Calculated properties

Formula	Space group	System	Theory	Remark	Result
AlTi2C	P63/mmc	Nb at the Ti position	RPBE on r2SCAN geometries	not checked against measurements	defect formation energy of dissolved Nb, chemical potentials fixed by bulk Nb and bulk Ti 0.20 eV
TiRu	Pm-3m	La diffusion by exchange with a vacancy, starting from La on Ru's site and a vacancy of Ru, whose lowest pair has La moved to Ti's site	PBEsol on r2SCAN geometries	the same calculation in r2SCAN missed its lab check; a structure wasn't relaxed in its final electronic state; may not be converged with the cell's size; an upper bound	Q at fixed vacancy concentration 3.30 eV
amorphous gallium-zinc oxide (5:1 Ga:Zn)	-	O atom (bonded to 2 Ga and 1 Zn; 3.37 Å from the defect) at interstitial H (charge -1; as a hydroxyl; nearest metals Ga at 2.4 Å, Ga at 2.5 Å, Zn at 2.8 Å, Ga at 2.9 Å and Ga at 3.0 Å)	DFT-r2SCAN	not checked against measurements; a learned potential made the glass; metals trap two of the electrons; includes a lasting rearrangement of the glass; without the cell's charged background, about 0.2 eV higher per unit of positive charge; with the core hole its sign may differ	initial-state O 1s core-level binding energy shift relative to the O average in the defect-free film 0.06 eV; initial-state oxygen 1s core-electron binding energy minus that of the same atom without the defect -0.27 eV
GaN	-	Sn at the Ga position paired with In at the Ga position, charge +1, atom: In with 4 N at 2.09 to 2.13 Å, part of the defect	r2SCAN ΔSCF	such values missed their lab check, which had only other elements	In 3d BE shift referenced to the indium-on-gallium defect with charge 0 0.45 eV; initial-state term of ΔE_B(In 3d) (reference: In on the Ga site, defect charge 0) 0.45 eV; final-state relaxation contribution to the In 3d BE shift (reference: In on the Ga sublattice at charge 0) 0.00 eV